compound	space group	case	functional	remark	result
SrSn2Ge2	P-3m1	-	HSE12s+SOC	-	calculated band gap 0.00 eV
Sc3Pt2	P-3m1	-	PBEsol	-	electronic density of states near the Fermi level (within about 0.2 eV) 0.529 states/eV per atom; G_VRH 48.02 GPa; E_VRH 127.0 GPa; elastic modulus C11 176.4 GPa; elastic modulus C12 86.16 GPa; elastic modulus C13 90.17 GPa
YInSeS2	Cm	-	HSE06+D3	-	lattice parameter a 6.999 Å; b 4.039 Å; cell parameter along the c axis 9.392 Å; volumetric mass density 4.339 g cm⁻³; average nearest-neighbour interatomic distance 2.569 Å; mean Se NN distance 2.750 Å
Ca3AuSn3Ge2	P-62m	-	PET-OMAD-S (machine-learned potential)	-	elastic modulus C44 20.50 GPa; Voigt-Reuss-Hill Poisson ratio ν_VRH 0.331; longitudinal sound speed in the polycrystalline material 3.616 km s⁻¹; polycrystalline transverse sound velocity 1.817 km s⁻¹; Debye temperature from elastic constants 210.7 K
Rh3BSn	P4/mbm	(101)-oriented surface, thickness t = 10.2 Å	HSE06	-	workfunction 4.37 eV
Na4HF3	Pm-3m	Ca substituting for Na (next to 4 F and 2 H), 1 in 16	PBEsol	-	ΔE_sub 1.05 eV
Ga4NPAs2	Pmm2	Si dopant on a P site (SiP), 1 in every 4 substituted	PBEsol	-	electronic density of states near the Fermi level (within about 0.4 eV) 0.160 states/eV per atom
HfTiV2N4	R3m	-	PBEsol	-	bulk elastic modulus 305 GPa
In3Ga2P4Sb	R3m	(11-20) surface, 6.2 Å film	PBEsol	-	ionization potential 5.16 eV
Ca2Rh3Zn	R-3m	Ga dopant on a Zn site (GaZn), 1 in every 4 substituted	r²SCAN	-	lattice parameter a 5.453 Å; cell parameter along the c axis 12.33 Å; mean dopant-site bond length (CN = 6) 2.564 Å; lattice volume change on a per-atom basis 0.115 %
RaZnPF	P4/nmm	-	HSE06	-	lattice parameter a 4.216 Å; cell parameter along the c axis 9.786 Å
LaZnAl	C2/m	neutral Zn antisite on the Al site (ZnAl), supercell size: 24 atoms, reference: pure elements	HSE06	doubtful: it includes the strain energy of another functional's geometry	formation energy E_f 0.25 eV
SrY2F8	C2	Cl dopant on a F site (ClF) (site 3 of 4), 1 in every 24 substituted	M08-SO	-	calculated widest band gap in the vicinity of the Fermi level 10.49 eV; calculated energy of the lowest unoccupied state relative to the highest occupied state 10.49 eV
GeBiGaTe4	C2/m	sheet, 2-layer-thick film	r2SCAN+SOC	-	calculated minimum direct band gap 0.329 eV
Ga2SbBi	P-4m2	Sn dopant on a Bi site (SnBi), 1 in every 8 substituted	PET-OMAD-S (machine-learned potential)	-	ΔE_sub 0.11 eV
Co8NiB2Si4	I-42m	neutral Co antisite on the B site (CoB), 30-atom supercell	r²SCAN	-	electronic density of states near the Fermi level (within about 0.4 eV) 0.477 states/eV per atom; spin polarization P close to the Fermi level -34.23 %; net magnetic moment of the simulation cell (spin only) 17.41 μ_B; maximum spin magnetic moment on a single atom 1.901 μ_B
Ge9C	R3m	(11-20)-oriented surface, thickness t = 7.8 Å	r²SCAN	-	surface energy per unit area 0.95 J/m2
CuGaAl	P4/nmm	-	LDA	doubtful: it includes the strain energy of another functional's geometry	formation enthalpy -0.16 eV atom⁻¹
NbNi2Al	P4/mmm	(110) surface, 17.6 Å film	r²SCAN	-	electronic density of states near the Fermi level (within about 0.2 eV) 0.635 states/eV per atom
LiH3S2	C2/m	-	MACE-MPA-0+D3(BJ) (machine-learned potential)	doubtful: it relaxed to a cell whose proportions differ from the given one's by over 8%	highest Γ-point phonon frequency of the simulation cell 2539 1/cm
Cs2TcBr6	-	(110) film, about 11 Å thick (on the ordered crystal's own axes)	r²SCAN	-	workfunction 5.52 eV
Ca2Pt4NiGe3	P-4m2	neutral C at an interstitial site (C_i), supercell size: 30 atoms, reference: pure elements	HSE06	doubtful: it includes the strain energy of another functional's geometry	formation energy E_f 2.40 eV
B2 TiRu	Pm-3m	W substituting for Ru, 1 in 16	r²SCAN	-	electronic density of states near the Fermi level (within about 0.4 eV) 0.302 states/eV per atom
Au2Sn2Sb	Cmc21	-	PBEsol	-	lowest zone-centre optic mode frequency (negative when imaginary) 21.94 1/cm
TlCdInBr6	P312	(11-20)-oriented surface, thickness t = 7.0 Å	LDA	-	ionization potential 7.22 eV
KGeCl3	P21/m	-	HSE06	-	lattice parameter a 5.718 Å; b 7.051 Å
VNi2Ga	I4/mmm	-	PET-OMat-S (machine-learned potential)	doubtful: it relaxed to a cell whose proportions differ from the given one's by over 8%	elastic modulus C44 100.7 GPa; Voigt-Reuss-Hill Poisson ratio ν_VRH 0.409; longitudinal sound speed in the polycrystalline material 5.276 km s⁻¹; polycrystalline transverse sound velocity 2.070 km s⁻¹; Debye temperature from elastic constants 304.0 K
Cu4GaTe5	Cm	neutral Ga antisite on the Cu site (GaCu) (site 1 of 4), supercell size: 30 atoms, reference: pure elements	HSE06	doubtful: it includes the strain energy of another functional's geometry	formation energy E_f -1.15 eV
AlGaN2	P3m1	(11-20)-oriented surface, thickness t = 4.7 Å	WC	doubtful: it includes the strain energy of another functional's geometry	surface energy per unit area 2.36 J/m2
Ca2CuGe2	C2/m	-	PBEsol	-	shortest interatomic distance d_min 2.480 Å
K3Ag3As2	R-3m	-	HSE06	-	calculated band gap 1.90 eV
CdInGaO4	Cm	N dopant on an O site (NO) (next to 2 Cd, 1 Ga and 1 In), 1 in every 16 substituted	r²SCAN	-	ΔE_sub 4.60 eV